Calculated properties

Y2CoZn(110) in P4/mmm, No. 123 (7.2 Å slab) was studied in BLYP, where its max. atomic spin moment ms equals 0.001 μ_B.
Within PBEsol+SOC, a neutral missing Gd atom (V(Gd)) in CsGdS2 in P63/mmc, No. 194 (supercell of 32 atoms) (remark: doubtful) is found to have a max. atomic spin moment ms of 6.732 μ_B and a highest atom-resolved orbital moment mL in absolute value of 0.034 μ_B.
Within DFT-PBEsol, Mg4VO5(001) in I4/m, No. 87 (6.4 Å slab) (remark: not the ground state) is found to have a max. atomic spin moment ms of 2.259 μ_B.
Within DFT-PBEsol, BaNbRhO6(11-20) in P312, No. 149 (7.9 Å slab) is found to have a max. atomic spin moment ms of 0.325 μ_B.
elpasolite Cs2NaUCl6 was studied in LDA+U, where its max. atomic spin moment ms equals 2.626 μ_B.
The (11-20) surface of La2FeCoO6 in R-3 (8.2 Å film) was studied in DFT-PBEsol, where its max. atomic spin moment ms equals 2.944 μ_B.
Zr2CoS4(010) in Cm, No. 8 (7.2 Å slab) was studied in HSE12s, where its max. atomic spin moment ms equals 1.937 μ_B.
Within LAK, Rb2MgCrH6 in P-3m1, No. 164 is found to have a max. atomic spin moment ms of 2.021 μ_B.